DFT results

## underdense amorphous InGaZnO4 of density 4.75 g/cm³, O atom (bonded to 2 In and 1 Ga; 3.15 Å from the defect) at an O vacancy holding one H (charge -1; as H on metal; the missing O was bonded to 3 In; nearest metals In at 2.0 Å, In at 2.2 Å, In at 2.3 Å, Ga at 3.2 Å and Zn at 3.6 Å)
LAK on r²SCAN geometries results
remark: such values missed their lab check; a learned potential made the glass; it may ionize in a larger cell; metals trap two of the electrons, and in HSE06 such forms are almost never as stable as charge +1; the sign means little, as η is near 1
¹⁷O quadrupolar coupling constant C_Q: -3.64 MHz